{"compound": "monoclinic Ba3 Ca2 N6 Si2", "space_group": "C2/c", "system": "Ba_Ca", "method": "HSE", "transition level above valence band (0/-1) [eV]": 2.57, "transition level below conduction band (0/-1) [eV]": 0.07}
{"compound": "monoclinic HfO2", "space_group": "P21/c", "system": "Zr on Hf's site next to interstitial F", "method": "HSE", "remark": "Zr_Hf–F_i can rearrange into a lower defect; F_i can rearrange into a lower defect", "binding energy (positive if they attract) (Fermi level at mid-gap) [eV]": 0.06, "binding energy (positive if they attract) (Fermi level at the conduction band's bottom) [eV]": -0.05}
{"compound": "tetragonal Ba7 Bi2 O2 Sn1", "space_group": "I4/mmm", "system": "(103) surface, outermost layer Sn, subsurface Ba", "method": "r2SCAN+rVV10", "work function [eV]": 2.4}
{"compound": "monoclinic Al1 B2 Bi1 O6", "space_group": "C2", "system": "(101̄) surface, outermost layer O, subsurface O, from the bulk band edges", "method": "r²SCAN", "electron affinity [eV]": 3.9}